Crystal	Symmetry	System	Method	Remark	Result
zinc blende Ge0.5Si0.5	-	Mg(Ge) defect	r²SCAN with HSE06 band edges	-	number of unpaired electrons (q = 0) 2; number of unpaired electrons (q = -1) 1; number of unpaired electrons (q = -2) 0.00
cubic ScZrMo4	F-43m	isolated Ba impurity	r²SCAN	it replaces Zr	ΔH_soln (at solute saturation) 4.14 eV; solute misfit volume 8.6 Å³ per solute atom
tetragonal Sr2Ti2O5	P4/mmm	(101) surface plane, outermost layer Sr, subsurface TiO	r²SCAN	-	work function 2.63 eV
cubic Sr2NF	Fd-3m	O(F) defect	r²SCAN with HSE06 band edges	further charges may be stable	ZPL position for electron capture by a center of charge 0 1.69 eV; E_rel (e⁻ capture at q = 0) 0.59 eV; average phonon energy for electron capture in charge state 0 40 meV; lower bound on the HR factor for electron capture at charge 0 15.0; classical electron capture barrier for charge state 0 0.50 eV; PL peak position for radiative electron capture by the 0 charge state 1.09 eV
hexagonal CdS	P6_3mc	H(i) defect, in the growth that favours it most	r²SCAN+rVV10 with HSE06 band edges	-	charge-state +1 formation energy (E_F at the VB maximum) 0.18 eV; charge-state -1 formation energy (E_F at the VB maximum) 4.07 eV
PtI3	C2/c	O on I's site, site 8f at 0.14 0.1 0.12	HSE06	-	(-/0) level relative to the valence band maximum 0.60 eV; (-/0) level's depth below the conduction band minimum 0.40 eV
AlTaO4	Pbcn	(010) surface, ending in 2 O over Al	r²SCAN	-	surface relaxation Δz of the outer O atoms (relative to the slab center, outward positive) 0.06 Å
orthorhombic Ba4MgSi2N6	Fddd	(011) surface plane, outermost layer Ba, subsurface Ba and N	r²SCAN	-	surface relaxation Δz of the outer Ba atoms (relative to the slab center, outward positive) -0.09 Å